DFT results

a-InGaZnO (In:Ga:Zn = 1:1:2), H atom (of a hydroxyl; nearest O at 0.967 and 2.50 Å; its O has Zn at 1.99 Å (which has 4 O), In at 2.27 Å (6 O), In at 2.36 Å (6 O)) at interstitial H (charge +1; as a hydroxyl; nearest metals Zn at 2.4 Å, In at 2.6 Å, In at 2.7 Å, Zn at 2.9 Å and Zn at 3.0 Å)
functional: HSE06 on r2SCAN geometries
remark: such values missed their lab check, which had only other elements; a learned potential made the glass
C_Q(²H): 0.302 MHz
asymmetry η<sub>Q</sub> of the quadrupole coupling tensor: 0.01

α-Al<sub>2</sub>O<sub>3</sub>, fluorine on the oxygen site adjacent to calcium on the aluminum site, charge -1, spin 1/2, about C1 symmetry, nucleus: Al with 5 O at 1.83 to 2.03 Å, with the most spin
functional: r2SCAN on HSE06 geometries
remark: this charge is never the stable one
aluminum-27 nuclear quadrupole coupling eQV_zz/h: -9.04 MHz
site spin magnetisation (Voronoi-cell integration): 0.321 electrons

RuAl (Pm-3m, cubic), atomic nitrogen adsorbed on the (110) surface, (5 4 -1) vicinal without reconstruction, 10.9 Å wide terraces separated by steps running along [1-11], N–N spacing 10.3 Å parallel to the steps
functional: PBEsol
remark: the same calculation in r2SCAN+rVV10 missed its lab check
step binding energy (most stable step site vs. most stable terrace site, positive if the step is favored): 0.25 eV
change in step line energy upon N segregation from the terrace to the step edge: -24 meV/Å
base-10 logarithm of the occupation of the most favourable step site relative to the most favourable terrace site (dilute Boltzmann approximation, 25 °C): 4.3
base-10 logarithm of the occupation of the most favourable step site relative to the most favourable terrace site (dilute Boltzmann approximation, 200 °C): 2.7
base-10 logarithm of the occupation of the most favourable step site relative to the most favourable terrace site (dilute Boltzmann approximation, 400 °C): 1.9

Si<sub>0.5</sub>Ge<sub>0.5</sub>(100) with all dimers as OH–Si–Ge–H, alternating in orientation along the row, N atom (in N2, which has no bond to the surface; bonded to N; accepting an H bond from O; one of 2 alike) of reacted N2O (split into N2 (with no bond to the surface) and O (on Si)), adsorption density 0.82 nm⁻²
functional: r2SCAN ΔSCF on r2SCAN+rVV10 geometries
remark: not checked against measurements; one random arrangement of the alloy; other products may be lower; less sure, as electrons probably drifted into a level that the hole pulls down; a charge-transfer final state, so the main line may lie higher
N 1s core-level shift (CLS) from N bonded to N in the free N<sub>2</sub>O molecule: -2.84 eV
final-state effect on the nitrogen 1s core-level shift from nitrogen bonded to another N atom in an isolated N<sub>2</sub>O molecule: -3.02 eV

gas-phase reactant complex of Ti(CH<sub>3</sub>CH(CH<sub>3</sub>)O)4 + HCOOH -> Ti(CH<sub>3</sub>CH(CH<sub>3</sub>)O)3(HCOO) + CH<sub>3</sub>CH(CH<sub>3</sub>)OH (protolysis), 2S+1 = 1
functional: ωB97X-D3(BJ)
hydrogen–oxygen distance for the bond that the reaction forms: 1.42 Å
MBO of the H–O bond that forms in the reaction: 0.23

perovskite-type SrZrO<sub>3</sub> with 2 Y on the Zr sublattice and 1 vacancy on the O sublattice per 8 formula units, lowest in energy of the configurations tested, no applied stress, space group Pm, referred to pseudocubic axes a ≤ b ≤ c
functional: r2SCAN+rVV10
remark: not checked against measurements; the cell is polar, so this may be a frozen ferroelectric's response; includes local shifts around the defects
ionic contribution to the polarization based on formal charges: 3.3 μC/cm²

uncoated beta-Ga<sub>2</sub>O<sub>3</sub>(010), ordered monolayer of the thiol C8H18S (R-SH → RS* + H*, R = octyl, H* on a surface anion)
functional: rev-vdW-DF2
remark: not checked against measurements; the uncoated surface has a lower, rebuilt form; a small difference, which magnifies errors
grafting energy per additional molecule between grafting densities of 1.46 and 2.91 nm⁻² (negative = favourable): -2.2 eV
grafting energy per additional molecule between grafting densities of 2.91 and 4.37 nm⁻² (negative = favourable): -1.8 eV

clean C54-TiSi<sub>2</sub>(001), surface Si atom (bonded to Si and 4 Ti, and to Mo of the adsorbate; level with the adsorbate-free surface's top heavy atom; one of 2 alike) beside reacted MoCl5 (split into Cl3Mo (on Si and Ti) and 2 × Cl (on Ti)), adsorption density 0.64 nm⁻²
functional: r2SCAN+rVV10
remark: the thin slab distorts; the surface is metastable, as it has a lower form; may be in another magnetic state; other products may be lower
bond length d(Si-Si): 2.50 Å
distance from Si to its nearest bonded Ti neighbour: 2.57 Å
d<sub>max</sub>(Si–Ti): 2.81 Å
Si–Mo bond length to the adsorbate: 2.52 Å

α-quartz SiO<sub>2</sub>(10-10) at 7.6 vicinal silanol groups/nm², etch step (*O)3Si(OH) + HF(g) → (*O)2SiF(OH) + *OH (HF breaking the Si-O back bond), A<sub>cell</sub> = 1.31 nm²
functional: HSE06-D3(BJ)//r2SCAN+rVV10
remark: not checked against measurements
binding energy of the reactant to the surface (negative if bound): -0.64 eV

AlN, silicon on the aluminum site adjacent to boron on the aluminum site, charge 0, spin 1/2, about C1 symmetry, nucleus: Al with 4 N at 1.88 to 1.95 Å, 3.21 Å from the atom with the most spin
functional: r2SCAN on HSE06 geometries
aluminum-27 nuclear quadrupole coupling eQV_zz/h: -4.15 MHz
site spin magnetisation (Voronoi-cell integration): 0.023 electrons

amorphous ternary oxide containing gallium and zinc in a mole ratio of 1 to 1, O atom (bonded to 2 Ga and 1 Zn at 1.82 to 1.99 Å), pristine, quenched model 8
functional: r2SCAN
remark: such values missed their lab check; a learned potential made the glass; the sign means little, as η is near 1
¹⁷O C_Q: 3.66 MHz
asymmetry η<sub>Q</sub> of the quadrupole coupling tensor: 0.98

the reaction AlHI2* → AlHI* + I* on Al-terminated D023-ZrAl3(110)
functional: r2SCAN+rVV10//rev-vdW-DF2
remark: the same calculation in rev-vdW-DF2 missed its lab check
activation barrier relative to the adsorbed reactant: 0.19 eV
saddle-point energy with respect to the gaseous reactant: -2.57 eV